Simulation summary

Formula, Symmetry, System, Theory, Shortest Pt···Pt pair distance d_min [Å]
Pd7PtGe4Si4, Cm, close pair, r²SCAN, 3.011
Nb6PtB7, P1, close pair, r²SCAN, 2.999